With r²SCAN+rVV10, we obtain for the reaction Hf(NMe2)4 → HfC8H24N4(H)* (in which the surface's O-H bond parts, with what it took from the surface in brackets; Hf(NMe2)4 = tetrakis(dimethylamido)hafnium) at a full inhibitor layer of (dimethylamino)dimethyl(3,3,3-trifluoropropyl)silane (bound by SiMe2(C2H4CF3)(NMe2) + H* → SiC5H10F3* + C2H7N; 1.7 per nm²) on amorphous HfO2 with 6.7 OH per nm² (1.19 nm² cell) (remark: one patch of a glass that a learned potential made) a transition-state N–H distance (reacting atoms) of 1.28 angstrom and a transition-state O–H distance (reacting atoms) of 1.27 angstrom.